Simulation summary

harmonic transition-state theory on RPBE//rev-vdW-DF2 gives the reaction Mo(acac)3* → Mo(acac)2* + acac* on Mo(110) precovered with 8.0 CO per nm² (1.75 nm² cell, acac: acetylacetonate) (remark: a lower path may have been missed; may be too fast, as any rise to the separated fragments isn't counted; the reactant is unbound in this method, so this means little) a log10 k_fwd (s⁻¹) at 200 °C of 7.3, a log10 k_fwd (s⁻¹) at 300 °C of 8.5 and a log10 k_fwd (s⁻¹) at 400 °C of 9.4.